First-principles data

crystal	symmetry	system	method	remark	formation energy [eV]
Pt3Sn4	R-3m	neutral Pt vacancy (next to 1 Pt and 7 Sn), 28-atom cell, Sn-rich	DFT (PBEsol)	-	0.5
CaScCuS2Te	No. 63	neutral Cu interstitial, 36-atom simulation cell, with respect to the elemental phases	r2SCAN meta-GGA	-	1.3
Pb8S5SeTe2	No. 10	neutral antisite Pb on the S sublattice (site 3 of 3), 32-atom simulation cell, with respect to the elemental phases	DFT (PBEsol)	-	2.8
La4AlSn3	Pmm2	neutral La vacancy (next to 1 Al and 6 Sn), 32-atom cell, from the pure elements	DFT (PBEsol)	-	2.8
IrZnGa4	No. 140	neutral H interstitial, 24-atom simulation cell, with respect to the elemental phases	r2SCAN meta-GGA	-	0.2
Mg3Cd3S2Se4	P3m1	neutral Se-on-S antisite (next to 4 Mg), 36-atom cell, from the pure elements	DFT (PBEsol)	-	0.3
RhCoZnGa	No. 216	neutral Ga vacancy, 32-atom simulation cell, with respect to the elemental phases	SOGGA11	doubtful	2.9
TiWRh3Co3	No. 115	neutral antisite W on the Rh sublattice (next to 4 Co, 4 Rh and 4 Ti), 32-atom simulation cell, with respect to the elemental phases	HSE06 hybrid DFT	doubtful: it includes the strain energy of another functional's geometry	2.2
Y2ScInN4	No. 65	neutral N vacancy (next to 1 In, 1 Sc and 4 Y), 32-atom simulation cell, with respect to the elemental phases	HSE06 hybrid DFT	doubtful: it includes the strain energy of another functional's geometry	3.4
SnGeIn4Se8	No. 160	neutral antisite Sn on the In sublattice (6-fold site), 28-atom simulation cell, with respect to the elemental phases	r2SCAN+D3(BJ)-ATM+SOC	doubtful: it includes the strain energy of another functional's geometry	0.8
In8TeS2Se5	No. 156	neutral In vacancy (site 7 of 8), 48-atom simulation cell, with respect to the elemental phases	rVV10	-	2.5
Sr2MgRhO6	No. 87	neutral O vacancy (4-fold site), 30-atom simulation cell, with respect to the elemental phases	HSE06 hybrid DFT	not the ground state; doubtful: it includes the strain energy of another functional's geometry	0.7